Calculated properties

Au3 Cr7 O12 (P6̄2m) / r²SCAN+U (remark: the magnetic order is undecided) / magnetic moment 0.00 μ_B/atom
F3 O5 Pb1 Ta2 Tl1 (P2₁/c) / DFT-r2SCAN / magnetic moment 0.00 μ_B/atom
GeSe (Pca21) / r²SCAN+D4 / magnetic moment 0.00 μ_B/atom
B3 W4 (C2/m) / DFT-r2SCAN / magnetic moment 0.00 μ_B/atom
N1 O3 W1 Y1 (P4₁) / DFT-r2SCAN / magnetic moment 0.00 μ_B/atom
MgS2 (Pa-3) / r²SCANh / magnetic moment 0.00 μ_B/atom
Ge3 Mo1 Zr4 (P3̄1m) / DFT-r2SCAN / magnetic moment 0.00 μ_B/atom
Ba1 Mn2 O1 Te2 (Imm2) / DFT-r2SCAN / magnetic moment 0.00 μ_B/atom
Bi1 Li2 S4 Sb1 (R3̄m) / r²SCAN+rVV10 / magnetic moment 0.00 μ_B/atom
antiperovskite Ca₃SnO / DFT-r2SCAN / magnetic moment 0.00 μ_B/atom
Cu3 In1 Zn3 (I4mm) / DFT-r2SCAN / magnetic moment 0.00 μ_B/atom
Ca1 S4 Sb2 (C2/m) / r²SCAN+rVV10 / magnetic moment 0.00 μ_B/atom
Au1 Ca2 Cu9 (Imm2) / DFT-r2SCAN / magnetic moment 0.00 μ_B/atom
Ag1 Au1 In2 S4 (I4̄2m) / r²SCAN+rVV10 / magnetic moment 0.00 μ_B/atom
Cs2WO3(TeO3) (P213) / DFT-HSE06 / magnetic moment 0.00 μ_B/atom
Tb4PtGa12 (Im-3m) / DFT-r2SCAN (remark: 4f moments left out) / magnetic moment 0.00 μ_B/atom